Computed values

Calculations on the aqueous cleavage of the Si-O bond of Si(OH)2-O in the ring Si(OH)2O(SiH2O) (a cluster model of strained SiO2) by F⁻ (plus 3 explicit H2O, etchant conc. 1 M, proceeding associatively) with PBE0-D3(BJ)/SMD//B3LYP-D4 (remark: this method missed its lab check) yield a free energy of the pre-reaction complex with respect to the isolated reactants at 25 °C of 2.7 kJ mol⁻¹, a first transition-state free energy referenced to the reactants at infinite separation (silicon–fluorine bond formation, 25 °C) of 25.9 kJ mol⁻¹, a free energy of the adduct intermediate relative to the isolated reactants at 25 °C of -27.1 kJ mol⁻¹, a free energy of the second transition state (Si–O bond breaking) relative to the isolated reactants at 25 °C of -26.0 kJ mol⁻¹ and a Gibbs free energy change from the separated reactants to the product complex at 25 °C of -76.2 kJ mol⁻¹.
Calculations on the aqueous cleavage of the Si-C bond of SiF3-CH3 (a cluster model of a low-k organosilicate) by NH2O⁻ (3 further explicit waters, etchant at 1 mol/L, associative path) with r2SCAN-D4/SMD//B3LYP-D4 (remark: this method missed its lab check) yield a free energy of the pre-reaction complex with respect to the isolated reactants at 25 °C of 27.7 kJ mol⁻¹, a Gibbs free energy of the first transition state (Si-O bond formation and H transfer) relative to the separated reactants at 25 °C of 31.5 kJ mol⁻¹, a free energy of intermediate 1 (adduct) at 25 °C with respect to the separated reactants of -50.6 kJ mol⁻¹, a ΔG(TS2, Si–O formation + H transfer) vs. separated reactants at 25 °C of 70.5 kJ mol⁻¹, a ΔG(separated reactants → adduct Int2) at 25 °C of -15.8 kJ mol⁻¹ and a Gibbs energy of the third transition state relative to the separated reactants (Si-C breaks and H transfer, 25 °C) of 44.7 kJ/mol.
With r2SCAN-D4/SMD//B3LYP-D4, we obtain for the aqueous cleavage of the Si-O bond of Si(OH)2-O in the ring Si(OH)2O(Si(OH)2O)3 (a cluster model of SiO2) by water (helped by H3PO4) (plus 3 explicit H2O, etchant conc. 1 M, proceeding associatively) (remark: this method missed its lab check) a free energy of the pre-reaction complex with respect to the isolated reactants at 25 °C of -31.3 kJ mol⁻¹, a first transition-state free energy referenced to the reactants at infinite separation (silicon–oxygen bond formation, 25 °C) of 46.1 kJ mol⁻¹, a free energy of the adduct intermediate relative to the isolated reactants at 25 °C of 19.8 kJ mol⁻¹, a Gibbs free energy ΔG at 25 °C of the second transition state, involving cleavage of the Si–O bond and 3 hydrogen transfers, referenced to infinitely separated reactants of 45.2 kJ mol⁻¹ and a Gibbs free energy change from the separated reactants to the product complex at 25 °C of 8.7 kJ mol⁻¹.
With PBE0-D3(BJ)/SMD//B3LYP-D4, we obtain for the oxidation of the Ge–H bond in the Ge cluster model GeH(GeH3)2-H by H2O2 in aqueous solution (1 further explicit water, etchant at 1 mol/L, one-step oxidation) (remark: this method missed its lab check) a free energy of the pre-reaction complex with respect to the isolated reactants at 25 °C of 26.5 kJ mol⁻¹, a Gibbs free energy of the transition state (Ge–O and H–O formation, Ge–H and O–O cleavage) relative to the separated reactants at 25 °C of 125.6 kJ mol⁻¹ and a Gibbs free energy change from the separated reactants to the product complex at 25 °C of -333.4 kJ mol⁻¹.
Calculations on the aqueous cleavage of the Si-F bond of Si(OH)3-F by water (helped by F⁻) (plus 3 explicit H2O, etchant conc. 1 M, proceeding associatively) with ωB97M-V/SMD//B3LYP-D4 (remark: this method missed its lab check) yield a free energy of the pre-reaction complex with respect to the isolated reactants at 25 °C of 2.7 kJ mol⁻¹, a first transition-state free energy referenced to the reactants at infinite separation (silicon–oxygen bond formation, 25 °C) of 33.3 kJ mol⁻¹, a free energy of intermediate 1 (adduct) at 25 °C with respect to the separated reactants of 28.5 kJ mol⁻¹, a ΔG(separated reactants → adduct Int2) at 25 °C of 32.0 kJ mol⁻¹, a relative Gibbs energy of TS3 (Si-F scission and H transfer, 25 °C, separated reactants = 0) of 54.8 kJ mol⁻¹ and a Gibbs free energy change from the separated reactants to the product complex at 25 °C of 23.3 kJ mol⁻¹.
Calculations on Si-O hydrolysis of Si(OH)3-OAl(OH)2(H2O)(aq) by H2O (Al silicate cluster) (associative reaction in pure water with 3 more waters included explicitly) with ωB97M-V/C-PCM//B3LYP-D4 (remark: this method missed its lab check; includes the metal's uptake of water; the metal may hold too few waters; forms with a further bridge, which can be much lower, were left out) yield a free energy of the pre-reaction complex with respect to the isolated reactants at 25 °C of -20.3 kJ mol⁻¹, a Gibbs free energy of the first transition state (Si-O bond formation and H transfer) relative to the separated reactants at 25 °C of 50.4 kJ mol⁻¹, a free energy of intermediate 1 (adduct) at 25 °C with respect to the separated reactants of 47.8 kJ mol⁻¹, a Gibbs free energy of TS2 (2 H transfers) relative to the separated reactants at 25 °C of 64.1 kJ mol⁻¹, a ΔG(separated reactants → adduct Int2) at 25 °C of 40.3 kJ mol⁻¹ and a G(TS3, Si-O breaking) − ΣG(isolated reactants) at 25 °C of 40.1 kJ mol⁻¹.
Calculations on the aqueous cleavage of the In-O bond of In(OH)2(H2O)-OSn(OH)3 (a cluster model of an oxide of In, Ga, Zn or Sn, such as IGZO or ITO) by F⁻ (3 further explicit waters, etchant at 1 mol/L, a path on which the metal first binds the new group) with ωB97M-V/C-PCM//B3LYP-D4 (remark: this method missed its lab check; includes the metal's uptake of water; the metal may hold too few waters; forms with a further bridge, which can be much lower, were left out) yield a free energy of the pre-reaction complex with respect to the isolated reactants at 25 °C of -105.0 kJ mol⁻¹, a first transition-state free energy referenced to the reactants at infinite separation (indium–fluorine bond formation, 25 °C) of -84.5 kJ mol⁻¹, a ΔG of the intermediate vs. separated reactants (bond intact, new ligand other than H2O on the metal, 25 °C) of -127.2 kJ mol⁻¹, a free energy of the second transition state (In–O bond breaking) relative to the isolated reactants at 25 °C of -92.2 kJ mol⁻¹ and a Gibbs free energy change from the separated reactants to the product complex at 25 °C of -102.3 kJ mol⁻¹.
With LC-ωPBE-D3(BJ)/SMD//B3LYP-D4, we obtain for solution-phase Ge–H scission by HF (germanium model cluster GeH(GeH3)2–H, water as solvent) (microsolvated by 2 additional H2O, c(etchant) = 1 mol/L, direct path without an adduct) (remark: this method missed its lab check) a free energy of the pre-reaction complex with respect to the isolated reactants at 25 °C of 24.9 kJ mol⁻¹, a free energy barrier measured from the isolated reactants at 25 °C for forming Ge–F and breaking Ge–H with H transfer of 156.5 kJ mol⁻¹ and a Gibbs free energy change from the separated reactants to the product complex at 25 °C of 23.4 kJ mol⁻¹.
Calculations on aqueous acid attack by H3O⁺ on cluster-modeled Sc2O3 (Sc(OH)F(H2O)-OSc(OH)2(H2O)) with hydrolytic Sc-O bond rupture (hydrolysis in 1 M etchant with 3 extra explicit solvent waters) with r2SCAN-D4/SMD//B3LYP-D4 (remark: this method missed its lab check; includes the metal's uptake of water; the metal may hold too few waters; forms with a further bridge, which can be much lower, were left out) yield a free energy of the pre-reaction complex with respect to the isolated reactants at 25 °C of -108.7 kJ mol⁻¹, a Gibbs free energy of activation for Sc–O bond cleavage at 25 °C relative to the separated reactants of -56.8 kJ mol⁻¹ and a Gibbs free energy change from the separated reactants to the product complex at 25 °C of -66.5 kJ mol⁻¹.
With PBE0-D3(BJ)/SMD//B3LYP-D4, we obtain for Si-Si bond cleavage in SiH(SiH3)2-SiH3 (a cluster model of silicon) by HCl in aqueous solution (direct mechanism with no adduct intermediate, 3 additional explicit waters, preformed etchant complex at 1 mol/L) (remark: this method missed its lab check) a free energy of the pre-reaction complex with respect to the isolated reactants at 25 °C of 30.6 kJ mol⁻¹, a Gibbs energy of the transition state relative to the separated reactants (Si-Cl forms, Si-Si breaks and H transfer, 25 °C) of 141.8 kJ/mol and a Gibbs free energy change from the separated reactants to the product complex at 25 °C of 7.7 kJ mol⁻¹.
Calculations on Ge-Si bond breaking by F⁻(aq) in SiGe modeled as a GeH(GeH3)2-SiH3 cluster (microsolvated by 3 additional H2O, c(etchant) = 1 mol/L, direct path without an adduct) with PBE0-D3(BJ)/SMD//B3LYP-D4 (remark: this method missed its lab check) yield a free energy of the pre-reaction complex with respect to the isolated reactants at 25 °C of 30.8 kJ mol⁻¹, a Gibbs energy of the first intermediate relative to the separated reactants (with the bond broken and a new group on the center, 25 °C) of 170.8 kJ/mol, a ΔG of the second intermediate vs. separated reactants (bond broken, new group bound to the center, 25 °C) of 177.3 kJ mol⁻¹, a G_rel of the 3rd TS (H transfer, T = 25 °C, zero at separated reactants) of 179.5 kJ mol⁻¹ and a Gibbs free energy change from the separated reactants to the product complex at 25 °C of 82.3 kJ mol⁻¹.
Calculations on Ge-Si bond breaking by F⁻(aq) in SiGe modeled as a Ge(SiH3)(OH)2-SiH3 cluster (1 further explicit water, etchant at 1 mol/L, associative path) with r2SCAN-D4/SMD//B3LYP-D4 (remark: this method missed its lab check; with so few waters the separated reactants lie too high, so the etchant seems too reactive) yield a free energy of the pre-reaction complex with respect to the isolated reactants at 25 °C of -12.7 kJ mol⁻¹, a first transition-state free energy referenced to the reactants at infinite separation (germanium–fluorine bond formation, 25 °C) of 4.3 kJ mol⁻¹, a free energy of intermediate 1 (adduct) at 25 °C with respect to the separated reactants of -7.4 kJ mol⁻¹, a free energy of the second transition state (Ge–Si bond breaking) relative to the isolated reactants at 25 °C of 75.2 kJ mol⁻¹, a ΔG of the second intermediate vs. separated reactants (bond broken, new group bound to the center, 25 °C) of 71.4 kJ mol⁻¹ and a G_rel of the 3rd TS (H transfer, T = 25 °C, zero at separated reactants) of 70.8 kJ mol⁻¹.